Task: estimate the r2SCAN result for Br3Cl3K2W (space group No. 42) (remark: doubtful: the cell and its end members may not have kept one structure).
Answer: E_mix (ref. K2WCl6 and K2WBr6, both Fm-3m) 2.591 meV/atom

Q: What does r2SCAN give for Br2Cl4K2W (space group No. 139) (remark: doubtful: it includes the strain energy of another functional's geometry)?
A: The E_mix (ref. K2WCl6 and K2WBr6, both Fm-3m) is 3.084 meV/atom.